{"formula": "C₁₀H₁₀Br₂N₂O₃", "sg": "P-1, No. 2", "xc": "r2SCAN+rVV10 shifted to the HSE06 gap", "index of refraction at 60° to the b-axis for a wavelength of 589 nm": 1.58, "RI at 589 nm (22° from the c axis)": 1.84, "principal refractive index at 589 nm (26° from a)": 1.93}
{"formula": "Cu₂TcBr₆", "sg": "R-3, No. 148", "xc": "r2SCAN+rVV10 shifted to the HSE06 gap", "refractive index at 589 nm (E ⊥ c)": 2.90, "refractive index n_c at 589 nm": 2.67}
{"formula": "orthorhombic BaGeO₃", "xc": "r2SCAN shifted to the HSE06 gap", "refractive index n_a at 589 nm": 1.74, "n (E ∥ b, λ = 589 nm)": 1.77, "refractive index n_c at 589 nm": 1.77, "expt.": "BaGeO3 (hexagonal): refractive index 1.678 (at 589 nm, least principal value), refractive index 1.726 (at 589 nm, greatest principal value)"}
{"formula": "C18H20N6O6", "sg": "P-1", "xc": "r2SCAN+rVV10 shifted to the HSE06 gap", "principal refractive index at 589 nm (21° from a)": 1.63, "index of refraction at 7° to the b-axis for a wavelength of 589 nm": 1.85, "RI at 589 nm (24° from the c axis)": 1.98}
{"formula": "K₂BaPbBi₂", "sg": "Pmc2₁, No. 26", "xc": "r2SCAN+rVV10 shifted to the HSE06 gap", "refractive index n_a at 589 nm": 3.65, "n (E ∥ b, λ = 589 nm)": 3.67, "refractive index n_c at 589 nm": 3.54}
{"formula": "Sr2MoO5", "sg": "C2/m", "xc": "r2SCAN shifted to the HSE06 gap", "n (E ∥ b, λ = 589 nm)": 1.90, "n(589 nm) nearly ⊥ bc": 1.90, "RI at 589 nm (8° from the c axis)": 1.95}
{"formula": "Tl₃Sm₂ErSe₆", "sg": "C2/m, No. 12", "xc": "r2SCAN+rVV10 shifted to the HSE06 gap", "n (E ∥ b, λ = 589 nm)": 2.98, "refractive index n_a at 589 nm": 2.98, "n(589 nm, E ⊥ ab)": 3.07}
{"formula": "SrBi2TiO6", "sg": "R3", "xc": "r2SCAN shifted to the HSE06 gap", "refractive index at 589 nm (E ⊥ c)": 2.47, "refractive index n_c at 589 nm": 2.32}
{"formula": "MgSbS₂I", "sg": "C2/m, No. 12", "xc": "r2SCAN+rVV10 shifted to the HSE06 gap", "RI at 589 nm (37° from the c axis)": 2.76, "n (E ∥ b, λ = 589 nm)": 3.16, "principal refractive index at 589 nm (40° from a)": 3.32}
{"formula": "Mg3V2O8", "sg": "Cmce", "xc": "r2SCAN shifted to the HSE06 gap", "refractive index n_a at 589 nm": 2.06, "n (E ∥ b, λ = 589 nm)": 2.01, "refractive index n_c at 589 nm": 2.03}
{"formula": "C₆H₄Cl₈N₂P₄", "sg": "P2₁/c, No. 14", "xc": "r2SCAN+rVV10 shifted to the HSE06 gap", "RI at 589 nm (11° from the c axis)": 1.86, "n (E ∥ b, λ = 589 nm)": 1.88, "principal refractive index at 589 nm (13° from a)": 1.97}
{"formula": "NaPbF5", "sg": "C2/c", "xc": "r2SCAN shifted to the HSE06 gap", "RI at 589 nm (3° from the c axis)": 1.44, "n(589 nm) nearly ⊥ bc": 1.50, "n (E ∥ b, λ = 589 nm)": 1.51}
{"formula": "C24H32N8O6S2", "sg": "P-1", "xc": "r2SCAN+rVV10 shifted to the HSE06 gap", "index of refraction at 33° to the b-axis for a wavelength of 589 nm": 1.62, "principal refractive index at 589 nm (45° from a)": 1.79, "RI at 589 nm (44° from the c axis)": 1.87}
{"formula": "Th₂N₂Te", "sg": "I4/mmm, No. 139", "xc": "r2SCAN shifted to the HSE06 gap", "refractive index at 589 nm (E ⊥ c)": 3.21, "refractive index n_c at 589 nm": 2.94}
{"formula": "BiMgTaO₅", "sg": "Pbca, No. 61", "xc": "r2SCAN shifted to the HSE06 gap + spin-orbit coupling", "refractive index n_a at 589 nm": 2.25, "n (E ∥ b, λ = 589 nm)": 2.25, "refractive index n_c at 589 nm": 2.21}
{"formula": "AcRh(BO₃)₂", "sg": "R-3, No. 148", "xc": "r2SCAN shifted to the HSE06 gap", "refractive index at 589 nm (E ⊥ c)": 2.05, "refractive index n_c at 589 nm": 1.89}
{"formula": "KNaEuNbO₅", "sg": "P4/nmm, No. 129", "xc": "r2SCAN shifted to the HSE06 gap", "refractive index at 589 nm (E ⊥ c)": 1.87, "refractive index n_c at 589 nm": 1.83}
{"formula": "Na2LiIBr6", "sg": "P1", "xc": "r2SCAN+rVV10 shifted to the HSE06 gap", "principal refractive index at 589 nm (59° from a)": 1.69, "RI at 589 nm (31° from the c axis)": 2.77, "principal refractive index at 589 nm (44° from a)": 3.28}
{"formula": "MgRuF6", "sg": "P-31c", "xc": "r2SCAN shifted to the HSE06 gap", "refractive index at 589 nm (E ⊥ c)": 1.65, "refractive index n_c at 589 nm": 1.66}
{"formula": "Na3Ca2NpS6", "sg": "C2/m", "xc": "r2SCAN shifted to the HSE06 gap", "n(589 nm, E ⊥ ab)": 2.39, "n (E ∥ b, λ = 589 nm)": 2.51, "refractive index n_a at 589 nm": 2.56}
{"formula": "RaReH₉", "sg": "P6₃/mmc, No. 194", "xc": "r2SCAN shifted to the HSE06 gap", "refractive index at 589 nm (E ⊥ c)": 1.91, "refractive index n_c at 589 nm": 1.96}
{"formula": "BiMgIrO₆", "sg": "P-31c, No. 163", "xc": "r2SCAN shifted to the HSE06 gap", "refractive index at 589 nm (E ⊥ c)": 3.25, "refractive index n_c at 589 nm": 2.59}
{"formula": "Ba₅Nb₂O₁₀", "sg": "Cmc2₁, No. 36", "xc": "r2SCAN shifted to the HSE06 gap", "refractive index n_a at 589 nm": 2.03, "n (E ∥ b, λ = 589 nm)": 2.06, "refractive index n_c at 589 nm": 2.06}
{"formula": "beta-Tl₂TeO₃", "xc": "r2SCAN+rVV10 shifted to the HSE06 gap", "RI at 589 nm (17° from the c axis)": 2.39, "n (E ∥ b, λ = 589 nm)": 2.54, "principal refractive index at 589 nm (36° from a)": 2.54}